Task: estimate the r²SCAN result for Ti4C3As (P6_3/mmc).
Answer: density of states within about 0.4 eV of the Fermi level 0.338 states/eV per atom